At the r2SCAN level, polar orthorhombic (Pca21) Hf0.5Zr0.5O2 ((101) film at 0% biaxial strain, one quasi-random Hf16Zr16O64 cell, uniform polarization reversal with the polar and spacer layers swapping roles) (remark: not checked against measurements) shows a Ps along c (ΔP/2) of 52.0 μC cm⁻². At the PBEsol level, wz-GaN with a cation-site Gd concentration of 33.3% ((0001) film at 0% biaxial strain, one quasi-random Ga32Gd16N48 cell, uniform polarization reversal through the layered hexagonal structure) shows a Ps along c (ΔP/2) of 107.5 μC cm⁻².